Q: What does rVV10 give for monoclinic HfNb3S8 (C2/m)?
A: The DOS within ~0.4 eV of EF is 0.539 states/eV per atom, the Hill-averaged shear modulus GH is 30.07 GPa, the VRH Young's modulus is 73.91 GPa and the Poisson's ratio from the Hill-averaged bulk and shear moduli is 0.229.